First-principles data

| compound | space group | system | functional | remark | result |
|---|---|---|---|---|---|
| Hf2CN | R3m, rhombohedral | point defect C_i (q = 0), 28-atom host supercell | r2SCAN+D3(BJ)-ATM | - | electronic density of states near the Fermi level (within about 0.4 eV) 0.270 states/eV per atom |
| Pd2Ge | P31m, trigonal | point defect In_Ge (site 1 of 2), substituted fraction x = 1/9 | r2SCAN+SOC | - | electronic density of states near the Fermi level (within about 0.4 eV) 0.266 states/eV per atom |
| MoTa5N6 | P31m, trigonal | point defect Va_Ta (q = 0) (6-fold site), 36-atom host supercell | BEEF-vdW | - | electronic density of states near the Fermi level (within about 0.4 eV) 0.180 states/eV per atom |
| Ni9HfSi2 | P4/mmm, tetragonal | point defect Va_Ni (q = 0) (site 2 of 4), 48-atom host supercell | MS-B86bl | - | electronic density of states near the Fermi level (within about 0.4 eV) 0.545 states/eV per atom |
| La8AsTe4S3 | R-3m, rhombohedral | point defect As_i (q = 0), 32-atom host supercell | r2SCAN | - | electronic density of states near the Fermi level (within about 0.4 eV) 0.432 states/eV per atom |
| SrIr6SiAs3 | P-6m2 | - | BLYP | - | electronic density of states near the Fermi level (within about 0.4 eV) 0.420 states/eV per atom |
| alpha-AuTi | - | point defect Zn_Ti, substituted fraction x = 1/16 | SG4 | - | electronic density of states near the Fermi level (within about 0.4 eV) 0.691 states/eV per atom |
| ordered Ba0.5Sr0.5Au2 | P6/mmm, hexagonal | point defect Va_Au (q = 0), 24-atom host supercell | WC | - | electronic density of states near the Fermi level (within about 0.4 eV) 0.343 states/eV per atom |
| tetragonal Fe2B | I4/mcm | Au substituting for Fe, 1 in 16 | r2SCAN+rVV10 | - | electronic density of states near the Fermi level (within about 0.4 eV) 0.429 states/eV per atom; spin polarisation of the electronic states near the Fermi level -42.86 %; total spin magnetic moment of the cell 34.98 μ_B; maximum spin magnetic moment on a single atom 2.630 μ_B |
| HfAs | R3m | Zr substituting for Hf (site 2 of 2), 1 in 14 | SOGGA | - | electronic density of states near the Fermi level (within about 0.4 eV) 0.272 states/eV per atom |
| Ag3AuSc2 | P4mm, tetragonal | - | PBEsol | - | electronic density of states near the Fermi level (within about 0.4 eV) 0.396 states/eV per atom |
| RhMg2Sr | R3m, rhombohedral | point defect Mg_Rh (q = 0), 32-atom host supercell | PBEsol | - | electronic density of states near the Fermi level (within about 0.4 eV) 0.559 states/eV per atom |
| MgLa3In12 | P4/mmm | Sr substituting for La (site 1 of 2), 1 in 6 | SG4 | - | electronic density of states near the Fermi level (within about 0.4 eV) 0.463 states/eV per atom |
| Ti3Rh4Au | R-3m | neutral Au vacancy, 32-atom cell | mBEEF | - | electronic density of states near the Fermi level (within about 0.4 eV) 0.662 states/eV per atom |
| Fe2CsSb2 | I4/mmm, tetragonal | - | r2SCAN | doubtful: the cells may differ in a second way, such as a distortion that only some of them made, so their differences needn't come from the stated change | electronic density of states near the Fermi level (within about 0.4 eV) 0.627 states/eV per atom; spin polarisation of the electronic states near the Fermi level -34.30 %; maximum spin magnetic moment on a single atom 2.659 μ_B |
| NiAuAgIn2 | P3m1 | - | LDA | - | electronic density of states near the Fermi level (within about 0.4 eV) 0.508 states/eV per atom |
| B2 GaRh | Pm-3m, cubic | point defect Va_Rh (q = 0), 32-atom host supercell | PBEsol | - | electronic density of states near the Fermi level (within about 0.4 eV) 0.350 states/eV per atom |
| SnTiSc2N | P4/mmm, tetragonal | point defect As_N, substituted fraction x = 1/6 | PBEsol | - | electronic density of states near the Fermi level (within about 0.4 eV) 0.844 states/eV per atom |
| Zn4YSr3 | P4/mmm, tetragonal | point defect Va_Zn (q = 0) (8-fold site), 32-atom host supercell | r2SCAN | - | electronic density of states near the Fermi level (within about 0.4 eV) 0.667 states/eV per atom |
| CuAu | R-3m, rhombohedral | point defect Cd_Au, substituted fraction x = 1/16 | r2SCAN+rVV10 | - | electronic density of states near the Fermi level (within about 0.4 eV) 0.297 states/eV per atom |
| NbTi3Ge5Si3 | P2, monoclinic | point defect Nb_Ge (q = 0) (next to 8 Ge, 2 Nb, 1 Si and 3 Ti), 36-atom host supercell | WC | - | electronic density of states near the Fermi level (within about 0.4 eV) 0.390 states/eV per atom |
| Nb2Se3Te | P-6m2 | - | HSE06+D3(BJ) | - | electronic density of states near the Fermi level (within about 0.4 eV) 0.670 states/eV per atom |
| Pt8YLa3 | Cm, monoclinic | point defect Ag_Pt (site 1 of 4), substituted fraction x = 1/24 | LDA | - | electronic density of states near the Fermi level (within about 0.4 eV) 0.515 states/eV per atom |
| NbZr4N5 | R-3m, rhombohedral | - | HSE06 | - | electronic density of states near the Fermi level (within about 0.4 eV) 0.286 states/eV per atom |
| InZn3Ag4Sr2 | C222, orthorhombic | - | TM | - | electronic density of states near the Fermi level (within about 0.4 eV) 0.491 states/eV per atom |
| Sn3AgAu4Sr2 | P-4m2, tetragonal | point defect Va_Au (q = 0) (site 1 of 3), 30-atom host supercell | OFR2 | - | electronic density of states near the Fermi level (within about 0.4 eV) 0.411 states/eV per atom |
| ordered MoP0.75As1.25 | Cm, monoclinic | - | HSE06 | - | electronic density of states near the Fermi level (within about 0.4 eV) 0.181 states/eV per atom |
| CuSr2O3 | Immm, orthorhombic | - | vdW-DF-cx | - | electronic density of states near the Fermi level (within about 0.4 eV) 0.136 states/eV per atom |
| Al3Cu2Ir | P4/mmm, tetragonal | point defect Va_Cu (q = 0), 24-atom host supercell | r2SCAN+SOC | - | electronic density of states near the Fermi level (within about 0.4 eV) 0.297 states/eV per atom |
| PdTe4 | P-1, triclinic | point defect Va_Pd (q = 0), 30-atom host supercell | rVV10 | - | electronic density of states near the Fermi level (within about 0.4 eV) 0.542 states/eV per atom |
| Al2Ta3Zr3C4 | P3m1, trigonal | point defect Ge_Al (next to 6 Al, 3 Ta and 3 Zr), substituted fraction x = 1/6 | HSE12 | - | electronic density of states near the Fermi level (within about 0.4 eV) 0.240 states/eV per atom |
| Au2YMg | Fm-3m, cubic | - | OFR2 | - | electronic density of states near the Fermi level (within about 0.4 eV) 0.532 states/eV per atom |